Formula & Case & Method & Remark & ¹⁷O quadrupolar coupling constant C_Q [MHz] \\
\hline
amorphous InGaZnO4 (cooled at 3 K/ps) & O atom (bonded to 2 In, 1 Ga and 1 Zn at 1.88 to 2.32 Å), defect-free, quenched sample 4 & HSE06 on r2SCAN geometries & such values missed their lab check; a learned potential made the glass; the sign means little, as η is near 1 & -3.30 \\